With HSEsol, we obtain for In<sub>2</sub>ZrSe<sub>3</sub> in P2<sub>1</sub>/m, monoclinic a cell volume per atom of 27 Å³ per atom.

Calculations on CsCuMgS2 in I-4m2 (bands: r2scan, direction: fastest, kelvin: 300, field: 100, length: 50) with Monte Carlo on r2SCAN's valleys yield an electron v<sub>d</sub>,max of 1.07 10⁷ cm/s, a field required for 90% of maximum electron velocity of 100 kV/cm, a field strength at which the electron drift velocity v<sub>d</sub> peaks of 150 kV/cm, a relative decrease in electron velocity between the peak-velocity field and twice that field of 24 %, a drift velocity of electrons in an electric field of 100 kV/cm of 0.94 10⁷ cm/s and a mean electron energy ⟨E⟩ (F = 100 kV/cm) of 0.130 eV.

Calculations on V<sub>2</sub>O<sub>3</sub>F<sub>3</sub> in P1, triclinic with r2SCAN+U yield a heat of formation of -2.7 eV per atom.

Calculations on WNi<sub>6</sub>Al in P4/mmm, tetragonal with r2SCAN yield a fraction of the positive contribution to thermal expansion canceled by modes with negative Grüneisen parameters at 300 K (r2SCAN) of 0.00 % and a mean linear thermal expansion coefficient at 300 K within the full quasi-harmonic approximation (r2SCAN) of 9.9 ppm/°C.

With Boltzmann equation in the hybrid HSE06, we obtain for ferroelectric lithium niobate (temperature: 300) an average lattice thermal conductivity at 300 K from the Boltzmann transport equation (HSE06) of 4.01 W/m-K, a lattice thermal conductivity along the least conductive direction at 300 K (BTE, HSE06) of 3.55 W/m-K, a max-to-min anisotropy ratio of the phonon thermal conductivity at 300 K from HSE06 BTE calculations of 1.39, a HSE06 mean relative line width of the phonon modes at 300 K from the Peierls-Boltzmann equation of 3.53 % and a relative coherence contribution to the lattice thermal conductivity at 300 K (BTE, HSE06) of 12.22 %. In the lab, it shows a thermal conductivity of 4.2 W/(m K) (300 K, may be up to 25% too high).

Calculations on Fe5Co4 in I4/mmm with r2SCAN, from the optical spectrum yield an intraband plasma frequency of 6.84 eV.

Calculations on Ni<sub>3</sub>InSn<sub>2</sub> in P6/mmm, hexagonal with r2SCAN yield a theoretical density of 8.60 g/cc, a ΔE vs. competing phases of -9 meV per atom, an E<sub>coh</sub> of 4.05 eV per atom and a DOS(E<sub>F</sub>) of 0.33 per eV per atom.

With r2SCAN, we obtain for Ca<sub>3</sub>Ga<sub>2</sub>N<sub>4</sub> in C2/c, monoclinic a heat of formation of -0.9 eV per atom.

With r2SCAN, we obtain for BiSc<sub>3</sub>Te<sub>2</sub> in R-3m, rhombohedral a theoretical density of 6.32 g/cc, a ΔE vs. competing phases of 6 meV per atom, an E<sub>coh</sub> of 4.33 eV per atom and a DOS(E<sub>F</sub>) of 0.45 per eV per atom.

With r2SCAN, we obtain for Sc<sub>2</sub>InS<sub>4</sub> in C2/m, monoclinic a cell volume per atom of 23 Å³ per atom.

Calculations on Sr2AlSbO6 in Fm-3m with HSE06 yield a net magnetic moment μ of 0.0 μB per atom.

Calculations on CoBe<sub>2</sub> in I4/mmm, tetragonal with r2SCAN, from the Fermi surface yield an average plasma frequency of 5.46 eV.

Calculations on Mn<sub>2</sub>Fe<sub>5</sub>Al in P4/mmm, tetragonal with r2SCAN yield a net magnetic moment μ of 1.4 μB per atom.

Calculations on Ag<sub>2</sub>Al<sub>2</sub>TeS<sub>3</sub> in C2, monoclinic with perturbation theory (r2SCAN) yield an electronic relative permittivity ε<sub>el</sub> provided to AMSET of 5.9.

Calculations on Sc<sub>3</sub>Ni<sub>4</sub>Ge<sub>2</sub>Si<sub>2</sub> in Immm, orthorhombic with r2SCAN yield a heat of formation of -0.8 eV per atom.

With HSE06 with spin-orbit coupling where it matters, over all directions, we obtain for TlSe-type thallium indium disulfide an average electron effective mass of 0.40 m_0.

Calculations on Sr<sub>3</sub>Ag<sub>4</sub>Ga<sub>4</sub> in Immm, orthorhombic with LDA yield a bulk modulus B of 56 GPa.

Calculations on SnV<sub>4</sub>O<sub>12</sub> in C2/c, monoclinic with r2SCAN+rVV10 yield a heat of formation of -2.4 eV per atom.

Calculations on the (100) surface plane of γ-gallium with r2SCAN (remark: perhaps lowered by a distortion) yield a surface energy per unit area of 0.6 J/m2. In experiments on Ga (Cmce), the mean surface energy is 0.767 J/m² (283 to 293 K).

With r2SCAN, we obtain for the (411) surface plane of Fe<sub>5</sub>Al<sub>4</sub> in I4/mmm, tetragonal a surface energy per unit area of 1.9 J/m2.

Calculations on La2Ni3Ge in P-6m2 with r2SCAN yield a theoretical density of 7.24 g/cc, a ΔE vs. competing phases of 30 meV per atom, an E<sub>coh</sub> of 4.77 eV per atom and a DOS(E<sub>F</sub>) of 0.50 per eV per atom.

Calculations on the (001) surface plane of Au<sub>2</sub>AsP<sub>2</sub> in C2/m, monoclinic with r2SCAN yield a vacuum work function of 4.8 eV.

Calculations on Li<sub>3</sub>Hf<sub>2</sub>V<sub>3</sub>O<sub>10</sub> in P-1, triclinic with r2SCAN+U yield a maximum local magnetic moment of 1.53 μ_B, a saturation magnetization of 0.00 T and a lowest energy among non-FM spin configurations, referenced to FM of -11 meV per magnetic atom.

Calculations on the (0001) surface of Cr2Se3 in P-31c with r2SCAN yield a vacuum work function of 4.8 eV.